{"compound": "Mg at the (11-24)[1-100] symmetric tilt grain boundary in hcp Ru", "system": "most stable interstitial site, one solute atom per 0.65 nm²", "method": "r2SCAN", "remark": "this method missed its lab check", "dopant or impurity segregation energy, bulk Ru substitutional site as zero (negative if trapped) [eV]": 0.60}